First-principles data

## a 5-atom Zn cluster on α-cristobalite SiO2(101) with 4.9 single silanols per nm², lowest flat-lying form
r2SCAN+rVV10 results
remark: the flat form isn't level
shortest Zn-Zn distance within the cluster: 2.62 Å
shortest distance to a surface H atom: 2.70 Å
net Bader charge on the cluster: 0.15 e
net Hirshfeld spin moment on the cluster: 0.0 μB
adhesion energy against the free cluster frozen in this shape (positive if bound): 0.79 eV